Mg(OH)2/WSe2 van der Waals heterostructure by r²SCAN+rVV10 → interfacial binding energy (Eb) 14.0 meV Å⁻², van der Waals gap 2.71 Å, interfacial dipole shift -0.0939 eV
MgAl2S4/MoS2 van der Waals heterostructure by r²SCAN+rVV10 → interfacial binding energy (Eb) 14.7 meV Å⁻², van der Waals gap 3.38 Å, interfacial dipole shift -0.116 eV
CF on GaTe by r²SCAN+rVV10 → interfacial binding energy (Eb) 12.1 meV Å⁻², van der Waals gap 3.33 Å
BN/antimonene van der Waals heterostructure by r²SCAN+rVV10 → interfacial binding energy (Eb) 13.1 meV Å⁻², van der Waals gap 3.69 Å, interfacial dipole shift -0.234 eV
GaSe/WSTe van der Waals heterostructure by r²SCAN+rVV10 → interfacial binding energy (Eb) 15.1 meV Å⁻², van der Waals gap 3.77 Å, interfacial dipole shift 0.0646 eV
Mo0.25W0.75S2 on HfSSe by r²SCAN+rVV10 → interfacial binding energy (Eb) 15.9 meV Å⁻², van der Waals gap 3.40 Å, interfacial dipole shift -0.0281 eV
CH/HgI2 van der Waals heterostructure by r²SCAN+rVV10 → interfacial binding energy (Eb) 9.61 meV Å⁻², van der Waals gap 2.92 Å, interfacial dipole shift -0.0473 eV
WS2/HfSe2 van der Waals heterostructure by r²SCAN+rVV10 → interfacial binding energy (Eb) 15.8 meV Å⁻², van der Waals gap 3.41 Å, interfacial dipole shift -0.0273 eV
WSi2N4 on HfS2 by r²SCAN+rVV10 → interfacial binding energy (Eb) 16.9 meV Å⁻², van der Waals gap 3.32 Å, interfacial dipole shift -0.0984 eV
GaGeTe/MoxW1−xS2 (x = 0.25) van der Waals heterostructure by r²SCAN+rVV10 → interfacial binding energy (Eb) 15.2 meV Å⁻², van der Waals gap 3.63 Å, interfacial dipole shift -0.0677 eV
GaGeTe/In2Se3-oct van der Waals heterostructure by r²SCAN+rVV10 (remark: unreliable, as it has next to no gap) → interfacial binding energy (Eb) 13.5 meV Å⁻², van der Waals gap 3.64 Å, interfacial dipole shift -0.624 eV
HfNI/WS2 van der Waals heterostructure by r²SCAN+rVV10 → interfacial binding energy (Eb) 16.8 meV Å⁻², van der Waals gap 3.56 Å, interfacial dipole shift -0.0888 eV